{"compound": "GeCu2O4", "space_group": "C2/c", "system": "+1.2% uniaxial strain along [100]", "method": "r2SCAN+D3(BJ)", "magnetic moment [μB per atom]": 0.0}
{"compound": "Pt3CuAl2", "space_group": "P3m1", "system": "+1.2% biaxial strain in the (0001) plane", "method": "LDA (VWN)", "density of states within about 0.2 eV of the Fermi level [states/eV per atom]": 0.487}
{"compound": "tetragonal ordered Zn0.25Hg0.75S", "space_group": "I-42m", "method": "MACE-MPA-0 (machine-learned potential)", "lowest optical phonon at the zone centre (negative if imaginary) [cm⁻¹]": 29.68}
{"compound": "cubic AuHfMg2", "space_group": "F-43m", "method": "SevenNet-l3i5 (machine-learned potential)", "lowest optical phonon at the zone centre (negative if imaginary) [cm⁻¹]": 61.83}
{"compound": "tetragonal InTi2W", "space_group": "P4/mmm", "system": "+3% strain along [110], no Poisson relaxation", "method": "TM", "density of states within about 0.2 eV of the Fermi level [states/eV per atom]": 0.625, "mean Fermi velocity [10⁵ m/s]": 3.435, "energy relative to the unstrained cell [meV/atom]": 11.65, "uniaxial stress, positive in tension [GPa]": 7.807}
{"compound": "Na2NiBr5", "space_group": "I4mm", "method": "LDA", "largest spin moment on one atom [μB]": 0.593}
{"compound": "tetragonal ordered Ir3Si0.5Ge0.5", "space_group": "I-42m", "method": "r2SCAN-L", "density of states within about 0.2 eV of the Fermi level [states/eV per atom]": 0.607}
{"compound": "rhombohedral IPb2Sb", "space_group": "R-3m", "method": "HSE06", "calculated band gap [eV]": 0.2}
{"compound": "rhombohedral AgPdSr2", "space_group": "R3m", "method": "HSE06", "volume [Å³ per atom]": 36}
{"compound": "orthorhombic N3Sc2Sn", "space_group": "Immm", "method": "PBEsol", "lowest optical phonon at the zone centre (negative if imaginary) [cm⁻¹]": 88.31}
{"compound": "LaZrBiO6", "space_group": "P312", "method": "MACE-MPA-0 (machine-learned potential)", "formation energy [eV per atom]": -2.6}
{"compound": "tetragonal NaOSbSr2", "space_group": "P4/mmm", "method": "HSE06", "formation energy [eV per atom]": -1.7}
{"compound": "orthorhombic C3Hf2NV2", "space_group": "Pmmm", "method": "r2SCAN", "formation energy [eV per atom]": -0.9}
{"compound": "trigonal Cr2Sb2Sr", "space_group": "P-3m1", "method": "HSE12s", "remark": "without LO-TO splitting", "highest zone-center phonon [cm⁻¹]": 193}
{"compound": "hexagonal Hf2InN", "space_group": "P63/mmc", "method": "r2SCAN", "resistivity from phonons at 300 K (in the basal plane) [μΩ cm]": 22.20, "resistivity from phonons at 300 K (along c) [μΩ cm]": 28.22, "electron-phonon coupling constant λ": 0.373, "electrons' mean free path at 300 K [nm]": 7.640}
{"compound": "tetragonal CuHg2InSe4", "space_group": "I-4", "method": "LDA", "shear modulus (Hill average) [GPa]": 19.15, "Young's modulus (Hill average) [GPa]": 52.12, "elastic constant C11 [GPa]": 76.96, "elastic constant C12 [GPa]": 55.33, "elastic constant C13 [GPa]": 54.91, "elastic constant C33 [GPa]": 76.11}
{"compound": "Na4AuHCl2", "space_group": "P2/m", "method": "mTASK", "electron effective mass [electron masses]": 0.40}
{"compound": "trigonal LiRhS2", "space_group": "P-3m1", "method": "r2SCAN", "hole mass (harmonic mean over directions) [m_e]": 1.221}
{"compound": "cubic HNa3S", "space_group": "Pm-3m", "method": "PET-OMat-S (machine-learned potential)", "remark": "without LO-TO splitting", "highest zone-center phonon [cm⁻¹]": 910}
{"compound": "trigonal copper germanium sulfide", "space_group": "P31m", "method": "HSE06", "remark": "doubtful: it includes the strain energy of another functional's geometry", "energy relative to the Cmc21 structure [meV/atom]": 125.0}
{"compound": "ZrNi2Cu", "space_group": "I-4m2", "method": "EAM (force field)", "remark": "without LO-TO splitting", "highest zone-center phonon [cm⁻¹]": 299}
{"compound": "InSiCN", "space_group": "P3m1", "method": "HSE06", "calculated smallest direct gap [eV]": 2.665, "hole mass (harmonic mean over directions) [m_e]": 0.555}
{"compound": "anticotunnite lithium oxide", "system": "+1.2% (001) biaxial strain", "method": "rigid-ion Morse (force field)", "energy relative to the unstrained cell [meV/atom]": 0.956, "mean in-plane stress, positive in tension [GPa]": 1.577}
{"compound": "triclinic rubidium tribromide", "space_group": "P-1", "system": "in the unit cell of KBr3", "method": "HSE06", "lowest optical phonon at the zone centre (negative if imaginary) [cm⁻¹]": 19.30}